{"formula": "YSc5N6", "sg": "P4/mmm", "case": "neutral V_N (site 3 of 4), 48-atom host supercell", "xc": "r²SCAN", "average outward relaxation of the first-neighbor shell around the defect [angstrom]": 0.084, "maximum host-atom displacement [angstrom]": 0.121}
{"formula": "MgCd2Se2Te", "sg": "P3m1", "case": "neutral Se-on-Te antisite, 24-atom cell", "xc": "r²SCAN", "average outward relaxation of the first-neighbor shell around the defect [angstrom]": -0.124, "maximum host-atom displacement [angstrom]": 0.167}
{"formula": "ordered HfSSe0.5Te0.5", "sg": "P1", "case": "neutral V_Se (site 2 of 2), 24-atom host supercell", "xc": "r2SCAN+D3(BJ)", "average outward relaxation of the first-neighbor shell around the defect [angstrom]": 0.041, "maximum host-atom displacement [angstrom]": 0.079}
{"formula": "Rb3NbSeTe3", "sg": "R3m", "case": "neutral Se_Te, 32-atom host supercell", "xc": "r²SCAN", "average outward relaxation of the first-neighbor shell around the defect [angstrom]": -0.004, "maximum host-atom displacement [angstrom]": 0.350}
{"formula": "ordered PbSe0.375Te0.625", "sg": "P-4m2", "case": "neutral V_Se (site 1 of 2), 32-atom host supercell", "xc": "r²SCAN", "average outward relaxation of the first-neighbor shell around the defect [angstrom]": -0.014, "maximum host-atom displacement [angstrom]": 0.107}
{"formula": "ordered Hg0.125Zn0.875S", "sg": "Cm", "case": "neutral V_Zn (site 4 of 7), 32-atom host supercell", "xc": "r²SCAN", "average outward relaxation of the first-neighbor shell around the defect [angstrom]": -0.014, "maximum host-atom displacement [angstrom]": 0.088}
{"formula": "CrAl8", "sg": "I4/mmm", "case": "neutral Al vacancy (next to 10 Al and 2 Cr), 27-atom cell", "xc": "r²SCAN", "average outward relaxation of the first-neighbor shell around the defect [angstrom]": -0.017, "maximum host-atom displacement [angstrom]": 0.136}
{"formula": "KNa2PO3S", "sg": "Cm", "case": "neutral S_P, 32-atom host supercell", "xc": "HSE06", "average outward relaxation of the first-neighbor shell around the defect [angstrom]": 0.003, "maximum host-atom displacement [angstrom]": 0.333}